Simulation summary

| compound | space group | case | experiment | functional | remark | result |
|---|---|---|---|---|---|---|
| cadmium(II) bromide (CdBr2) | I-42d | - | - | PBEsol | - | harmonic mean of the directional hole effective masses 0.926 m0 |
| C2H2N6O4 | P2_1/c | at 2 GPa | - | EV93 | doubtful | harmonic mean of the directional hole effective masses 5.678 m0 |
| yttrium monoaluminate perovskite | - | +3% biaxial strain in the (100) plane, other dimensions held | - | PBEsol | - | harmonic mean of the directional hole effective masses 1.016 m0; total energy per atom referenced to zero strain 25.73 meV/atom; avg. in-plane stress (+ = tension) 12.81 GPa |
| AlPGeS | P3m1 | - | - | HLE16 | - | harmonic mean of the directional hole effective masses 0.827 m0 |
| C6H8N2O2 | P2_1/c | +2.4% biaxial strain in the (001) plane | - | rVV10 | - | harmonic mean of the directional hole effective masses 2.985 m0; total energy per atom referenced to zero strain 0.704 meV/atom; avg. in-plane stress (+ = tension) 0.517 GPa |
| CrNaSe2 | P-3m1 | - | CrNaSe2 (R-3m): ordered moment = 2.36 μB (for Cr, powder neutron diffraction) | MGGAC | - | harmonic mean of the directional hole effective masses 0.689 m0; largest atomic spin magnetic moment 3.106 μ_B |
| MgAt2 | P-3m1 | - | - | LDA | - | harmonic mean of the directional hole effective masses 0.483 m0 |
| Al3Ga3P2As4 | P3m1 | - | - | r2SCAN | - | harmonic mean of the directional hole effective masses 0.247 m0 |